First-principles data

HfNb₂TiO₈ (space group Pm), -2.4% uniaxial strain along [100] | LDA | computed band gap: 0.00 eV
TiPtSe₂Te₂ (space group P3̄m1), at 4 GPa | rev-vdW-DF2 | volume: 22.4 Å³ per atom